bare Ni(110) surface, recoil ejection of Ni from the surface, outward normal recoil of the highest atom, an Ni with 7 Ni-Ni surface bonds, cell area 0.68 nm², 0 K; r2SCAN molecular dynamics (remark: this method missed its lab check on differences between elements' cohesive energies; may be off, as the trajectory didn't conserve energy well); energy threshold for recoil-induced ejection (E_thr) 5.44 eV; recoil-threshold to frozen-atom-removal energy ratio 1.06